Computed values

TiPd$_2$(001) in I4/mmm, 12.9 Å film / EAM (force field) / surface energy σ: 1.62 J m-2
CrCu8 in I4/mmm, (100) surface, 7.6 Å film / hybrid DFT (HSE06) (remark: doubtful: it includes the strain energy of another functional's geometry) / surface energy σ: 1.55 J m-2
magnesium orthosilicate (Mg$_2$SiO$_4$) in Fddd, (001) surface, 13.5 Å film / MACE-MPA-0 (machine-learned potential) / surface energy σ: 1.11 J m-2
Nb$_2$Mo$_3$Si$_{10}$(010) in Fmmm, 8.0 Å film / optB88-vdW (remark: doubtful: it includes the strain energy of another functional's geometry) / surface energy σ: 2.14 J m-2
Rb$_2$AgNiF$_6$(110) in Fm-3m, 8.9 Å film / DFT-PBEsol / surface energy σ: 0.43 J m-2
MgPd2Ag6 in C2/m, (100) surface, 11.5 Å film / DFT-PBEsol / surface energy σ: 1.24 J m-2
ZrTa$_2$NbN$_4$(11-20) in P-6m2, 7.5 Å film / vdW-DF3-opt1 (remark: doubtful: it includes the strain energy of another functional's geometry) / surface energy σ: 2.91 J m-2
TiWO$_3$(100) in C2/m, 15.6 Å film / DFT (r2SCAN) / surface energy σ: 1.33 J m-2